With r2SCAN+rVV10, we obtain for the tetragonal TiAlN2(001) [rock salt (100)]/half-Heusler YNiSb(100) interface a shortest distance across of 1.90 Å and an interface dipole of -1.85 eV.